180° domain wall on the (100) plane in tetragonal Pb0.667Ca0.333TiO3, random solid solution, one 180-site model by LDA on r2SCAN+rVV10 geometries (remark: not checked against measurements; the walls aren't all flat) => DW energy 207 mJ/m²